First-principles data

We ran r2SCAN on MoSi2-type PdZr<sub>2</sub> and found that its formation energy from the elements is -0.49 eV/atom.